Computed values

compound	space group	case	theory	remark	specific surface energy [J/m2]
hafnium digermanide (HfGe2)	Cmcm	(100) face, 9.5 Å film	GGA-PBEsol	doubtful: the cell's symmetry or starting geometry may have kept it from a lower structure	1.8